Computed values

compound	symmetry	system	functional	theoretical minimum direct band gap [eV]
Ag₂GeTe₃	Cmc2₁, #36	-4.5% biaxial strain in (100), no Poisson relaxation	r2SCAN	0.422